Simulation summary

With transition-state theory on optB88-vdW//r2SCAN+rVV10, we obtain for dimethylbis(methylcyclopentadienyl)hafnium adsorbed on a full inhibitor layer of acetylacetone (enol) (bound by Hacac + OH* → C5H7O2* + H2O; 3.3 per nm²), less one molecule per cell, on amorphous HfO2 with 6.7×10¹⁴ OH/cm² (lateral cell area: 1.19 nm²) (remark: not checked against measurements; one patch of a glass that a learned potential made; with estimated vibrations) an Ea(molecular desorption, 250 °C) in the Arrhenius rate law of 0.83 eV, a log10(k_des/s⁻¹) for molecular desorption at 150 °C of 8.4, a log10(k_des/s⁻¹) for molecular desorption at 250 °C of 10.3 and a log10(k_des/s⁻¹) for molecular desorption at 350 °C of 11.6.

With r2SCAN+rVV10, we obtain for the reaction AlH3(NMe3) → AlH3* + NMe3 (AlH3(NMe3) = trihydrido(trimethylamine)aluminium) on amorphous SiO2 with 4.1×10¹⁴ OH/cm² (lateral cell area: 1.45 nm²) (remark: not checked against measurements; one patch of a glass that a learned potential made; the slab has a lower form) an E(adsorbed products) − E(separated reactants) of -0.30 eV, a reaction energy including product desorption, relative to the separated reactants of 0.27 eV and a product desorption energy of 0.58 eV.

With r2SCAN+rVV10, we obtain for the reaction [C6H6N]* + TiBr4 → Br* + [C6H6N]TiBr3 at a full inhibitor layer of aniline (bound by aniline → C6H6N* + ½ H2; 5.4 per nm²), less one molecule per cell, on clean copper (111) surface (lateral cell area: 1.48 nm²) (remark: not checked against measurements; a lower path may exist; from a constrained structure, not a true saddle; the top may be a constrained point on the way into the layer) a saddle-point energy relative to the isolated reactants of 0.86 eV and an activation barrier relative to the adsorbed state of 1.29 eV.

Calculations on the reaction Si-H* + MoO2Cl2 → Si-Cl* + MoHO2Cl on Si0.5Ge0.5(100)(2×1) at 1 ML H coverage (one H on each dimer atom) (surface cell area 1.22 nm², p = 10 Pa) with transition-state theory on HSE06-D3(BJ)//r2SCAN+rVV10 (remark: r2SCAN+rVV10 missed its lab check on sticking probabilities; one random arrangement of the alloy; with estimated vibrations) yield a log10(r_net / s⁻¹) per site at 150 °C, competing reactions neglected of -4.1, a log10(r_net / s⁻¹) per site at 250 °C, competing reactions neglected of -3.4, a log10(r_net / s⁻¹) per site at 350 °C, competing reactions neglected of -2.9 and a log10(r_net / s⁻¹) per site at 450 °C, competing reactions neglected of -2.5.